Crystal, Space group, Case, Functional, Remark, Result
monoclinic HfO2, P21/c, "N on O's site next to S on O's site, charge +1, on the O site with 3 Hf at 2.04 to 2.14 Å", r2SCAN meta-GGA, -, net Bader charge of one hafnium atom located 2.0 Å from the centre of the defect 2.51 e; net Bader charge of one oxygen atom located 2.6 Å from the centre of the defect -1.30 e; Hf Bader charge averaged over 2 atoms located 2.7 Å from the center of the defect 2.58 e; O Bader charge averaged over 2 atoms located 2.7 Å from the center of the defect -1.35 e; net Bader charge of one hafnium atom located 2.9 Å from the centre of the defect 2.61 e; net Bader charge of one oxygen atom located 2.9 Å from the centre of the defect -1.36 e
amorphous SiO₂ surface with OH at an areal density of 4.1 nm⁻², -, "Hf atom (in H2HfO2; bonded to 2 O, and to 3 O of the surface) of the adsorbed product of the step O-H* + O-Hf(OH)3* → (O)2Hf(OH)2* + H2O (earlier: HfCl4 binds at O-H and loses Cl as HCl, then H2O replaces the grafted group's Cl with OH, releasing HCl (three times)), at a coverage of 0.69/nm²", r²SCAN on r²SCAN+rVV10 geometries, "one small patch, and a learned potential made the glass; the surface is metastable, as it has a lower form; the product may have lower forms", ground-state QTAIM charge of Hf 2.65 e; atoms-in-molecules (AIM) charge on Hf with the core vacancy present and its charge counted 2.85 e; adsorbate's uptake of Bader electrons in response to core ionisation (overstates the charge transfer) 0.46